Simulation summary

## YPdAl5 (space group #123), point defect Ag_Pd, sublattice concentration 1/4
PET-OMAD-S (machine-learned potential) results
substitution energy: 2.24 eV

## Cu2Al3 (space group P-3m1), bismuth incorporated on the aluminum sublattice (11-fold site), 1/18 substitution
PET-OMAD-S (machine-learned potential) results
substitution energy: 1.78 eV